We ran r2SCAN on ScZr2Zn (P4mm, #99) and found that its average volume of scandium atoms by Bader partitioning is 13.8 Å^3, its average volume of zirconium atoms by Bader partitioning is 23.4 Å^3 and its average volume of zinc atoms by Bader partitioning is 23.6 Å^3.
We ran r²SCAN+rVV10 on Na4Ho3YSe8 (R-3m, #166) and found that its me* (∥ ab) is 0.47 m0 and its effective mass of electrons along the crystallographic c axis is 0.69 m0.